DFT results

trigonal TaAsSi (space group P3_212, no. 153) | DFT-PBEsol | mean density of states in a window of roughly ±0.2 eV centred on EF 0.436 states/eV per atom
trigonal Ge2C (space group P3m1, no. 156) | DFT-PBEsol | mean density of states in a window of roughly ±0.4 eV centred on EF 0.153 states/eV per atom
monoclinic MoSTe (space group Cm, no. 8), uniaxially strained by +4.5% along [001], zero transverse strain | GW (G0W0@PBEsol) | calculated band gap 0.77 eV
scheelite-type ThGeO4, (001) plane strained biaxially by +1.5%, remaining dimensions unchanged | HSE03 | calculated band gap 5.60 eV